Simulation summary

r2SCAN meta-GGA gives Pt5BaGe12 [C2/m] a volume of 19 Å³/atom.
r2SCAN meta-GGA predicts that SrGa2As2 [P2/m] has a density of 5.13 g/cm³, an energy above competing phases of -21 meV/atom and a cohesive energy of 3.43 eV/atom. In the lab, SrGa2As2 (P2/m) shows a density of 5.175 g/cm³ (monoclinic, 200 K, X-ray density).